First-principles data

* Ga2AlSb3 [P63mc], neutral antimony vacancy defect (Vac_Sb) (next to 3 Al and 1 Ga), 36-atom supercell: DFT-LDA (remark: doubtful) net spin moment of the cell 0.350 μB, largest spin moment on one atom 0.068 μB
* SrCaNI(11-20) slab [R-3m], 9.6 Å thick layer: MS0 theoretical smallest direct gap 1.315 eV